Calculated properties

Within PBE0, Mo2WO9 [Cmmm] (remark: doubtful: it includes the strain energy of another functional's geometry) is found to have an energy of mixing from WO3 and MoO3 in the P6/mmm structure of 1.110 meV/atom.
A neutral H interstitial in Ni2SbTe2 [P63/mmc] (30-atom cell, from the pure elements) was studied in rev-vdW-DF2, where its formation energy equals 0.8 eV.
A neutral vacancy on the barium sublattice (site 2 of 2) in Ba2YInTe5 [P21] (cell size N_atoms = 36) was studied in DFT (r2SCAN) (remark: doubtful: the moment doesn't fit the electron count, so bands are partly filled on this k-mesh), where its net spin moment of the cell equals 1.306 μB and its largest spin moment on one atom equals 0.314 μB.
NaAgO [F-43m] was studied in RPBE, where its formation energy equals -0.5 eV per atom.